Simulation summary

Ba2SnTiO6 (Fm-3m), Ta_Sn, 1 in 4 by r2SCAN+rVV10 (remark: doubtful) -> computed widest band gap in the vicinity of the Fermi level 3.070 eV
Cd3SSe2 (Cm), Br_Se (site 2 of 4), 25% Br by GGA-PBEsol -> computed widest band gap in the vicinity of the Fermi level 0.585 eV, computed highest occupied to lowest unoccupied eigenvalue gap 0.000 eV